DFT results

[r2SCAN meta-GGA] La2(SeO3)3 (space group #62): NN Se–O separation = 1.69 Å, NN La–O separation = 2.48 Å
[r2SCAN meta-GGA] Mo2C (space group Pbcn): E_form = -0.13 eV per atom [measured: formation enthalpy = -52.3 kJ/mol (orthorhombic, 298 K)]
[r2SCAN meta-GGA] gamma-eucryptite (LiAlSiO4) (space group #7), T/K = 300: cubic anharmonicity of the forces at classical thermal amplitudes as a percentage of the harmonic term = 14, four-phonon percentage of the total scattering rate of heat-carrying phonons = 8, wave-like tunneling share of κL in percent = 8
[r2SCAN meta-GGA] AgZnGaF6 (space group #163): average on-site force constant of Ag = 51 N/m, average on-site force constant of Zn = 181 N/m, average on-site force constant of Ga = 366 N/m, average on-site force constant of F = 124 N/m
[r2SCAN meta-GGA] Ba3Zr2TiO9 (space group #164): E_form = -3.53 eV per atom
[r2SCAN meta-GGA] InPF6 (space group R-3m) (remark: without LO-TO splitting): highest Γ-point phonon frequency = 804 cm^-1
[r2SCAN+U] CaCrF4 (space group #140): rms atomic displacement of calcium per Cartesian direction at 0 K = 0.047 Å, rms atomic displacement of chromium per Cartesian direction at 0 K = 0.045 Å, rms atomic displacement of fluorine per Cartesian direction at 0 K = 0.064 Å
[r2SCAN + SOC] ordered Sn0.875Ge0.125O2 (space group #71), electrons: maximum S²σ/τ at 300 K = 1.9 ×10¹⁰ W/(m K² s), maximum S²σ/τ at 600 K = 5.4 ×10¹⁰ W/(m K² s), maximum S²σ/τ at 900 K = 9.7 ×10¹⁰ W/(m K² s)